First-principles data

| compound | symmetry | system | theory | remark | result |
|---|---|---|---|---|---|
| Al<sub>2</sub>SiTe | I-42d | - | DFT-r2SCAN | - | largest principal value of the r2SCAN BTE lattice thermal conductivity tensor at room temperature 16.20 W/(m K); average lattice thermal conductivity κ<sub>L</sub> at room temperature without isotope scattering (Boltzmann transport equation, r2SCAN) 16.55 W/(m K); Γ<sub>4ph</sub>/Γ<sub>total</sub> of heat-carrying phonons at room temperature (r2SCAN, BTE) 7.7 %; Λ<sub>50</sub> at room temperature (phonon BTE, r2SCAN) 184.9 nm; κ<sub>ph</sub>,a (300 K, r2SCAN BTE) 16.20 W/(m K); r2SCAN lattice thermal conductivity κ<sub>L</sub> in the b direction at room temperature from the phonon Boltzmann equation 16.20 W/(m K) |
| B20 PtAl | P213 | - | DFT-r2SCAN | - | net spin moment 0.0 Bohr magnetons per atom |
| NaBrF<sub>4</sub> | I4/mcm | (100)-oriented surface | r2SCAN+rVV10 | - | surface energy γ 0.2 J m-2 |
| MnTaO<sub>4</sub> | P-1 | - | DFT-r2SCAN | - | shear modulus μ 82 GPa; Young's modulus E 212 GPa |
| PbSe<sub>3</sub> | P2<sub>1</sub>/m | (001)-oriented surface | r2SCAN+rVV10 | - | surface energy γ 0.2 J m-2 |
| Sc3Fe7B2 | R-3m | - | DFT-r2SCAN | - | average interband ε<sub>2</sub> from 800 to 2500 nm 42.6; mean absorption cross section per unit volume of a small sphere in water at wavelengths from 700 to 1350 nm 4.25 μm² per μm³; mean absorption cross section per unit volume of a small sphere in water at wavelengths from 400 to 700 nm 15.4 μm² per μm³ |
| Sr4CdO5 | I4/m | - | DFT-r2SCAN | - | heat of formation -2.6 eV/atom |
| LiRhGeO<sub>4</sub> | Imma | (100)-oriented surface | DFT-r2SCAN | - | surface energy γ 1.5 J m-2 |
| ordered CdGeAs<sub>1.5</sub>P<sub>0.5</sub> | C2 | - | DD-RSH-CAM with spin-orbit coupling | - | calculated difference between the lowest direct and fundamental band gaps (E<sub>dir</sub> − E<sub>g</sub>) in DD-RSH-CAM 0.00 eV |
| Co<sub>2</sub>N | Pnnm | (211)-oriented surface | DFT-r2SCAN | - | workfunction 4.6 eV |
| Sr<sub>3</sub>Ag<sub>4</sub>Ga<sub>4</sub> | Immm | (001)-oriented surface | DFT-r2SCAN | - | workfunction 3.4 eV |
| Pd<sub>4</sub>AuCd | C2/m | - | r2SCAN, with independent particles | - | film extinction coefficient at 248 nm 1.83; 248 nm refractive index (RI) of the film 1.42 |
| HgBe<sub>2</sub>Te<sub>3</sub> | Cc | - | AMSET without the carriers' screening of phonons (r2SCAN's bands fitted to HSE06's, with spin-orbit coupling) | - | AMSET-calculated hole mobility μ<sub>h</sub> at 900 K 19 cm² V⁻¹ s⁻¹; AMSET-calculated p-type power factor maximized over carrier concentration at 900 K 14.1 μW/(cm K²); AMSET-predicted Seebeck coefficient α at n<sub>h</sub> = 10¹⁹ cm⁻³ and T = 900 K 408 uV/K; p-type zT_max at 900 K for an assumed κ<sub>lat</sub> 0.78; second-best-axis μ<sub>p</sub> at 900 K computed with AMSET 17 cm² V⁻¹ s⁻¹; 1/τ<sub>POP</sub> (holes, pure crystal, 900 K) 167.3 per ps |
| CaY<sub>3</sub>In<sub>4</sub> | R-3m | - | anisotropic Eliashberg theory in r2SCAN | - | superconducting transition temperature from anisotropic Eliashberg theory in r2SCAN, including any correction for spin-orbit coupling 0.3 K |
| Gd<sub>3</sub>CuO<sub>6</sub> | P-1 | - | PBEsol, harmonic | - | lowest Γ-point optical phonon frequency (PBEsol, negative if imaginary) 70 cm-1; PBEsol wavenumber of the highest mode at q = 0 with no LO-TO correction 624 cm-1; PBEsol-calculated frequency of the lowest-lying cell-doubling phonon (negative for an unstable mode) -37 cm-1; most negative imaginary-mode wavenumber calculated with the PBEsol functional (0 if none) -37 cm-1; upper edge of the PBEsol phonon spectrum 645 cm-1 |
| Rh3InPbS2 | R-3m | - | r2SCAN+rVV10 | - | current spin polarisation (positive for majority spin) 0.00 %; Fermi velocity (RMS average) 2.85 10⁵ m/s; smallest principal plasma frequency 0.30 eV; bulk resistivity times mean free path, ρ<sub>0λ</sub> 727.6 10⁻¹⁶ Ω m²; ρλ along the best axis 567.9 10⁻¹⁶ Ω m²; plasma frequency along the a axis 0.56 eV |
| Ag2HgGeSe4 | I-4 | (103) surface | DFT-r2SCAN | - | surface energy γ 0.3 J m-2 |
| HgGa<sub>4</sub>As<sub>4</sub>Se | Cm | - | G0W0 with spin-orbit coupling | - | calculated bandgap energy 0.9 eV |
| Rh<sub>3</sub>Cu | R-3m | spin-orbit: if heavy | isotropic Eliashberg theory in r2SCAN | - | T<sub>c</sub> (iso. Eliashberg, r2SCAN, incl. any SOC correction) 0.5 K |
| SrV<sub>2</sub>O<sub>6</sub> | Pnma | - | DFT-HSE06 | - | calculated bandgap energy 4.3 eV |
| weberite Sr<sub>2</sub>Sb<sub>2</sub>O<sub>7</sub> | - | - | HSE06 with spin-orbit coupling where it matters, over all directions | - | conduction-band effective mass 0.34 m₀ |
| Ta<sub>3</sub>GeC<sub>2</sub> | P6<sub>3</sub>/mmc | (0001)-oriented surface | DFT-r2SCAN | - | surface energy γ 1.9 J m-2 |
| Bi<sub>4</sub>Al<sub>2</sub>S<sub>9</sub> | P-3c1 | - | HSE06+D3 | - | heat of formation -0.6 eV/atom |
| NiZnAl4 | I41/amd | - | DFT-r2SCAN | - | shear modulus μ 57 GPa; Young's modulus E 144 GPa |
| langbeinite-type K<sub>2</sub>Mg<sub>2</sub>Be<sub>3</sub>F<sub>12</sub> | - | - | DFT-HSE06 | - | calculated bandgap energy 9.5 eV |
| DyFe2Si2 | I4/mmm | (105) surface | DFT-r2SCAN | - | workfunction 3.6 eV |
| Ti<sub>3</sub>GaO | Cmcm | - | DFT-r2SCAN | - | net spin moment 0.0 Bohr magnetons per atom |
| Zr4TcZn3 | Im-3m | - | DFT-r2SCAN | - | bulk modulus 130 GPa |
| Bi2SnTe4 | R-3m | - | phonons at Γ and the response to a field (r2SCAN+rVV10) | - | static dielectric constant ε<sub>s</sub> (AMSET input) 120.7; effective polar phonon frequency in energy units 16 meV |
| aluminate sodalite Ca<sub>4</sub>Al<sub>6</sub>O<sub>12</sub>S | - | - | DFT-r2SCAN | - | shear modulus μ 31 GPa; Young's modulus E 85 GPa |
| Gd<sub>2</sub>Mo<sub>2</sub>O<sub>7</sub> | I4<sub>1</sub>/a | - | r2SCAN+U, with HSE06's ε∞ | - | static dielectric constant ε<sub>0</sub> 30 |
| Sr<sub>5</sub>Al<sub>6</sub> | P-6m2 | - | r2SCAN, for the best-conducting or the mean polarisation | above a zero of ε1 at 0.73 eV that is too damped to count | ħω_p of the lowest plasmon (most conductive polarisation or polarisation average) 11.07 eV |